| formula | system | theory | remark | result |
|---|---|---|---|---|
| a 3-atom Rh cluster on Si(100)-(2×1), with one F on each dimer atom | lowest form found, including any reaction with the surface | r2SCAN+rVV10 | this method missed its lab check; an atom lies within the surface; may include a change of the surface itself; it reacts with the surface, and a lower structure may well be missing | E_b = [n E_adatom/slab − E_cluster/slab − (n − 1) E_slab]/n 0.40 eV |
| a 6-atom W cluster on bare θ-TaN(0001), ending in Ta | lowest form found, unreacted with the surface | DFT (PBEsol) | the same calculation in r2SCAN+rVV10 missed its lab check; a larger cell may hold a lower, longer shape | E_b = [n E_adatom/slab − E_cluster/slab − (n − 1) E_slab]/n 0.82 eV; energy to remove one atom from the cluster as an isolated adatom 1.03 eV; E_f/atom, referenced to the bulk metal 1.15 eV; binding energy per atom relative to free atoms (positive = bound) 7.99 eV; fragmentation energy into adsorbed clusters of 4 and 2 atoms 0.67 eV; fragmentation energy into adsorbed clusters of 3 and 3 atoms 1.38 eV |
| 5-atom cobalt nucleus on clean TiN(111) (Ti-terminated) | lowest-energy isomer identified, without surface reaction | RPBE | the same calculation in r2SCAN+rVV10 missed its lab check; the slab's magnetism may be an artefact | E_b = [n E_adatom/slab − E_cluster/slab − (n − 1) E_slab]/n 0.21 eV; energy to remove one atom from the cluster as an isolated adatom 0.47 eV; E_f/atom, referenced to the bulk metal 0.19 eV; binding energy per atom relative to free atoms (positive = bound) 4.17 eV; fragmentation energy into adsorbed clusters of 3 and 2 atoms 0.64 eV |
| cluster of 4 Mg atoms on the bare (0001) surface of α-Al2O3 | lowest-energy isomer identified, without surface reaction | DFT (PBEsol) | the same calculation in r2SCAN+rVV10 missed its lab check; the flat form isn't level | E_b = [n E_adatom/slab − E_cluster/slab − (n − 1) E_slab]/n 0.33 eV; energy to remove one atom from the cluster as an isolated adatom 0.06 eV; E_f/atom, referenced to the bulk metal 0.09 eV; binding energy per atom relative to free atoms (positive = bound) 1.62 eV; fragmentation energy into adsorbed clusters of 2 and 2 atoms 1.45 eV |
| a 4-atom Fe cluster on bare monoclinic HfO2(-111) | lowest form found, unreacted with the surface | DFT (PBEsol) | the same calculation in r2SCAN+rVV10 missed its lab check; rests on an intact structure that is metastable against reacting with the surface | E_b = [n E_adatom/slab − E_cluster/slab − (n − 1) E_slab]/n 1.53 eV; energy to remove one atom from the cluster as an isolated adatom 2.22 eV |
| 3-atom Ru cluster on α-cristobalite SiO2(101) with 4.9 F per 100 Å² | lowest-energy isomer identified, without surface reaction | r2SCAN+rVV10 | this method missed its lab check; rests on an intact structure that is metastable against reacting with the surface | E_b = [n E_adatom/slab − E_cluster/slab − (n − 1) E_slab]/n 2.09 eV; energy to remove one atom from the cluster as an isolated adatom 4.02 eV; E_f/atom, referenced to the bulk metal 4.06 eV; binding energy per atom relative to free atoms (positive = bound) 2.61 eV |
| Rh_5 cluster on monolayer MoS2 | lowest-energy isomer identified, without surface reaction | r2SCAN+rVV10 | this method missed its lab check | E_b = [n E_adatom/slab − E_cluster/slab − (n − 1) E_slab]/n 0.73 eV; energy to remove one atom from the cluster as an isolated adatom 0.90 eV; E_f/atom, referenced to the bulk metal 2.08 eV; binding energy per atom relative to free atoms (positive = bound) 3.71 eV |
| Ti cluster with 2 atoms on W(110) | lowest-energy isomer identified, without surface reaction | RPBE | the same calculation in r2SCAN+rVV10 missed its lab check | E_b = [n E_adatom/slab − E_cluster/slab − (n − 1) E_slab]/n 0.10 eV; energy to remove one atom from the cluster as an isolated adatom 0.20 eV; E_f/atom, referenced to the bulk metal -0.21 eV; binding energy per atom relative to free atoms (positive = bound) 5.02 eV |
| a 3-atom Au cluster on Cu(111) | lowest form found, unreacted with the surface | RPBE | the same calculation in r2SCAN+rVV10 missed its lab check | E_b = [n E_adatom/slab − E_cluster/slab − (n − 1) E_slab]/n 0.03 eV; energy to remove one atom from the cluster as an isolated adatom 0.14 eV; E_f/atom, referenced to the bulk metal -0.03 eV; binding energy per atom relative to free atoms (positive = bound) 2.48 eV |
| Bi 6-mer on monolayer hexagonal BN | lowest-energy isomer identified, without surface reaction | HSE06+D3(BJ)//r2SCAN+rVV10 | the same calculation in r2SCAN+rVV10 missed its lab check | E_b = [n E_adatom/slab − E_cluster/slab − (n − 1) E_slab]/n 1.96 eV; binding energy per atom relative to free atoms (positive = bound) 2.23 eV; fragmentation energy into adsorbed clusters of 4 and 2 atoms 1.53 eV |
| Sn5 cluster adsorbed on graphene | lowest-energy isomer identified, without surface reaction | rev-vdW-DF2 | the same calculation in r2SCAN+rVV10 missed its lab check | E_b = [n E_adatom/slab − E_cluster/slab − (n − 1) E_slab]/n 2.09 eV; energy to remove one atom from the cluster as an isolated adatom 2.56 eV; fragmentation energy into adsorbed clusters of 3 and 2 atoms 3.78 eV |
| Mo_2 cluster on the clean InP(110) surface | lowest-energy configuration found, surface reaction allowed | DFT (PBEsol) | the same calculation in r2SCAN+rVV10 missed its lab check; an atom lies within the surface; it reacts with the surface, and a lower structure may well be missing | E_b = [n E_adatom/slab − E_cluster/slab − (n − 1) E_slab]/n 0.95 eV; E_f/atom, referenced to the bulk metal 1.75 eV; binding energy per atom relative to free atoms (positive = bound) 5.37 eV |